DFT results

bare Cu(111), W atom (in Cl3W; bonded to 3 Cl, and to 4 Cu of the surface) of the adsorbed product of the step WCl4* → WCl3* + Cl* (earlier: WCl5 dissociates at its bond to Cl), coverage 1.14 per nm²
functional: r2SCAN+rVV10
remark: the product may have lower forms
shortest W-Cl bond distance: 2.26 Å
length of the longest tungsten–chlorine bond: 2.27 Å
shortest W–Cu bond length to the surface: 2.44 Å
distance from W to the farthest surface Cu atom bonded to it: 3.00 Å
vertical distance above the highest heavy atom of the adsorbate-free surface: 2.2 Å